DFT (r2SCAN) run on Co2HfSi (Cmcm) finished: average Co Bader charge = -0.66 e, average Hf Bader charge = 1.61 e, average Si Bader charge = -0.28 e
DFT (r2SCAN) run on GdLuCu₂O₂S₂ (P4mm, no. 99) finished: average Gd Bader charge = 2.06 e, average Lu Bader charge = 2.15 e, average Cu Bader charge = 0.42 e, average O Bader charge = -1.37 e, average S Bader charge = -1.16 e